Computed values

crystal; case; theory; bond length averaged over the stretching bonds [Å]
α-cristobalite SiO2(101) with 4.9 single silanols per nm²; "band of the Si-O stretch of OH bonded to Si (mixed with the motion of the slab's own bonds; bend of OH bonded to Si; the higher in wavenumber of 2 such; one mode per cell) at the reacting site before the step B-O-H* + Hf(NMe2)4 → B-O-Hf(NMe2)3* + HNMe2 (earlier: BCl3 binds at O-H and loses Cl as HCl, then H2O replaces the grafted group's Cl with OH, releasing HCl (twice)), 1.6 nm² cell"; rev-vdW-DF2; 1.621